1. amorphous SiO2 surface bearing 4.1 Si-CH3 groups per square nanometer, etch step (*O)3Si(CH3) + HF(g) → (*O)2SiF(CH3) + *OH (HF breaking the Si-O back bond), initial d(Si-O) = 1.61, 1.64, 1.66 Å and d(Si-C) = 1.84 Å at the reacting Si, 1.66 Å bond broken, cell area 1.45 nm²: HSE06-D3(BJ)//r2SCAN+rVV10 (remark: r2SCAN+rVV10 missed its lab check on barriers; may include the release of crowding strain; one patch of a glass that a learned potential made; one site of one small amorphous model) ΔE‡ relative to the adsorbed reactants 1.31 eV, relative TS energy (separated reactants = 0) 0.91 eV, reverse barrier 2.49 eV
2. clean Si(100) p(2×2) with asymmetric dimers, etch step (*Si)2(*SiI)SiI → the surface without it + SiI2(g) (SiI2 leaving, with its neighbour's I; once the site has reacted with 1 I2), lateral cell area of 1.18 nm²: HSE06-D3(BJ)//r2SCAN+rVV10 (remark: r2SCAN+rVV10 missed its lab check on barriers; for the first to leave a perfect terrace; it's only for a move to another site; the saddle may be that of another motion) Ea 3.49 eV, Ea,reverse relative to an intermediate 0.64 eV, maximum energy climb along the path through desorption, from any state to a later one 6.25 eV
3. clean Si(001)-2×1, with its top layer of Ge, reaction PH3(g) → PH2* + H* (dissociative adsorption) at the two atoms of one dimer (bare Ge and bare Ge), 2.36 nm² cell: r2SCAN+rVV10 (remark: this method missed its lab check on barriers) forward reaction barrier from the adsorbed state 0.90 eV, saddle-point energy relative to the separated reactants -0.19 eV, reverse barrier 1.42 eV
4. bare β-Si3N4(0001), etch step CF4(g) → CF2 (on 1 N) + 2 F (each on 1 Si) (CF4 breaking its C-F bond), 1.50 nm² cell: RPBE//r2SCAN+rVV10 (remark: not checked against measurements; the surface is metastable, as it has a lower form) intrinsic barrier from the adsorbed state 0.41 eV, transition-state energy vs. reactants at infinite separation 0.73 eV, reverse barrier 4.45 eV, effective activation energy Ea,eff (largest uphill climb from any state to a later one) 0.73 eV
5. germanium (100)-(2×1) with a single chlorine on each dimer atom, etch step (*Ge)2GeCl2 + Cl2(g) → (*Ge)GeCl3 + *GeCl (Cl2 breaking the Ge-Ge back bond; once the site has reacted with 1 Cl2), lateral cell area of 1.28 nm²: HSE06-D3(BJ)//r2SCAN+rVV10 (remark: r2SCAN+rVV10 missed its lab check on barriers; a lower path may exist; includes the strain of a crowded layer) intrinsic barrier from the adsorbed state 0.58 eV, transition-state energy vs. reactants at infinite separation 0.34 eV, reverse barrier 2.44 eV, effective activation energy Ea,eff (largest uphill climb from any state to a later one) 0.58 eV
6. bare monoclinic HfO2(-111), ligand transfer O* + MoF6 → O-MoF5* + F*, which hands F to a top Hf atom (originally bonded to 6 O), 1.31 nm² cell: rev-vdW-DF2//r2SCAN+rVV10 (remark: not checked against measurements; a higher saddle may lie on the way) intrinsic barrier from the adsorbed state 0.17 eV, transition-state energy vs. reactants at infinite separation -2.05 eV, reverse barrier 0.45 eV
7. 4H-SiC(0001) with single-bilayer steps and hydrogen passivation everywhere but the reaction site, reaction H2(g) + Cl* → H* + HCl(g) (exchange with a surface group; the two bonds swap partners) at a surface C atom at a step's edge, with an H-terminated C neighbour, 2.62 nm² supercell: RPBE//r2SCAN+rVV10 (remark: not checked against measurements; other bonds change too) forward reaction barrier from the adsorbed state 2.39 eV, saddle-point energy relative to the separated reactants 2.40 eV, reverse barrier from the adsorbed products 3.85 eV